formula & symmetry & theory & remark & ω_max(Γ) [cm-1] \\
\hline
MgMnCo2 & P4/mmm & HSE03 & doubtful: it relaxed to a cell whose proportions differ from the given one's by over 8%; without LO-TO splitting & 246 \\